Cu(001) on Ga2O3(100) (β-gallia structure) was studied in r2SCAN+rVV10 (remark: this method failed a lab check: a work of adhesion's change between two substrates), where its work of separation equals 0.850 J/m², its work of adhesion (at most twice the metal's surface energy) equals 0.848 J/m² and its contact angle equals 125 degrees. Within r2SCAN+rVV10, a Pm-3m PrMg(111)/P6<sub>3</sub>/mmc Ru(0001) stack is found to have a work of separation of 3.09 J/m², a shortest distance across of 2.50 Å and a contact potential of -2.72 eV. a Pa-3 PtP<sub>2</sub>(110)/I-42d ZnSiAs<sub>2</sub>(110) stack, fit 2 was studied in r2SCAN+rVV10, where its work of separation equals 1.74 J/m², its shortest distance across equals 2.29 Å and its interface dipole equals 0.214 eV. Within r2SCAN+rVV10, LiGaO<sub>2</sub>(010) (β-NaFeO2 type) with a Cu(001) overlayer (remark: this method failed a lab check: a work of adhesion's change between two substrates) is found to have a work of separation of 1.35 J/m², a work of adhesion (at most twice the metal's surface energy) of 1.35 J/m² and a contact angle of 109 degrees. Within r2SCAN+rVV10, Fm-3m Na2S(111) on P63/m Sr3GaN3(0001) is found to have a work of separation of 0.839 J/m², a shortest distance across of 2.38 Å and an interface dipole of -1.15 eV. Within r2SCAN+rVV10 with HSE06 band edges, a film of Fdd2 Y<sub>3</sub>Ge<sub>5</sub>(011) on F-43m GaAs(100) (remark: this method failed a lab check: a barrier's change between two metals on one substrate) is found to have an electron barrier of 1.06 eV and a hole barrier of 0.245 eV. Within r2SCAN+rVV10, Amm2 BaTiO3(010) on F-43m InP(110) is found to have a work of separation of 1.14 J/m², a shortest distance across of 2.21 Å and an interface dipole of -1.87 eV. Within r2SCAN+rVV10, Cu(111) on BaO-ended BaZrO3(001) (cubic perovskite structure) is found to have a spacing of 2.56 Å.